First-principles data

* 4H-silicon carbide (P63mc, No. 186), N in an interstitial position (N_i), 4H polytype, neutral, 1 unpaired electron: PBEsol (remark: from a small supercell, whose images affect the defect strongly) distance from N to C (the nearest C) 1.37 Å, stretching force constant between N and C (the nearest C) 34.9 eV/Å², distance from N to Si (the nearest Si) 1.68 Å, stretching force constant between N and Si (the nearest Si) 23.8 eV/Å², distance from N to Si (the 2nd nearest Si) 1.72 Å, stretching force constant between N and Si (the 2nd nearest Si) 18.7 eV/Å²
* C (Fd-3m), N on C's site, charge -1: PBEsol (remark: from a small supercell, whose images affect the defect strongly) distance from N to C (the 3 nearest C) 1.44 Å, stretching force constant between N and C (the 3 nearest C) 18.3 eV/Å², distance from N to C (the 4th nearest C) 2.16 Å, stretching force constant between N and C (the 4th nearest C) 11.4 eV/Å²